With GGA-PBEsol, we obtain for the band of the skeletal bend at C bonded to Mo and O (mixed with the skeletal bend at Mo bonded to five C and N; the lower in wavenumber of 2 such; one mode per cell) at the reacting site after the step Mo(CO)6 → Mo(CO)5* + CO on β-Si3N4(0001) functionalized with NH2 at 6.0/nm² and NH at 6.0/nm² (A_cell = 1.5 nm²) (remark: not checked against measurements; the product may have lower forms) a per-cell infrared absorption intensity for light polarized normal to the surface of 0.3 km/mol. Calculations on the band of the rock of NH2 bonded to Mo (one mode per cell) at the reacting site after the step O-MoCl4* + NH3 → O-MoCl3(NH2)* + HCl (earlier: MoCl5 binds at O-H and loses Cl as HCl) on α-cristobalite SiO2(101) with 4.9 single silanols per nm² (1.6 nm² cell) with rev-vdW-DF2 (remark: not checked against measurements; the product may have lower forms) yield a per-cell infrared absorption intensity for light polarized normal to the surface of 1.0 km/mol. With r2SCAN+rVV10, we obtain for the band of the Ge-Si stretch of SiH3 bonded to Ge (mixed with the motion of the slab's own bonds; one mode per cell) at the reacting site after the step SiH4(g) → SiH3* + H* (at two bonded surface atoms (bare Ge and bare Ge)) on otherwise H-passivated (110) surface of Si (A_cell = 1.3 nm²) (remark: not checked against measurements; this method's intensities are noisy on Si and Ge, and weak ones by twofold or more; the product may have lower forms) a per-cell infrared absorption intensity for light polarized normal to the surface of 0.0 km/mol.